Crystal & Symmetry & System & Method & Remark & Result \\
\hline
CsReCl6 & R-3 & - & PBEsol & - & volume per atom 27.6 Å³ per atom \\
L12 VRh3 & - & - & HSEsol & - & average DOS within approximately ±0.4 eV of the Fermi level 0.410 states/eV per atom \\
Mo3ReSe8 & Imm2 & - & r2SCAN & - & average DOS within approximately ±0.4 eV of the Fermi level 0.229 states/eV per atom \\
MgCu9In2 & C2/m & - & r2SCAN & - & average DOS within approximately ±0.4 eV of the Fermi level 0.361 states/eV per atom \\
CaRuRhC2 & I-4m2 & (100)-oriented surface, 11.1 Å slab & SOGGA & doubtful: it includes the strain energy of another functional's geometry & specific surface energy 1.71 J/m2 \\
TlSe-type InGaTe2 & - & (100)-oriented surface, 12.4 Å slab & r2SCAN & - & electron affinity (EA) 4.83 eV \\
Ti2WAl & Fm-3m & (110)-oriented surface, 8.9 Å slab & HSE06 & - & calculated electronic band gap 0.00 eV \\
IrPd8 & I4/mmm & (001) surface, 3.9 Å film & PBEsol & - & average DOS within approximately ±0.2 eV of the Fermi level 1.765 states/eV per atom \\
TlSnCl3 & P-1 & neutral tin self-interstitial (Sn_i), 30-atom supercell, referenced to the pure elements & rVV10 & - & defect formation energy 1.29 eV \\
Ag3AsO4 & P-43n & - & vdW-DF3-opt1 & - & average DOS within approximately ±0.4 eV of the Fermi level 0.309 states/eV per atom \\
Pb5SSe2Te2 & Immm & - & PBEsol & - & Voigt–Reuss–Hill shear modulus 24.60 GPa; Young's modulus E in the Hill approximation 63.35 GPa; Poisson's ratio from the Hill-averaged bulk and shear moduli 0.288; polycrystalline longitudinal elastic wave velocity v_l 3.165 km s⁻¹; transverse sound velocity v_t of the polycrystalline aggregate 1.728 km s⁻¹ \\
CaRuNiSi2 & I-4m2 & (100)-oriented surface, 5.9 Å slab & HSE06 & - & work function φ 4.21 eV \\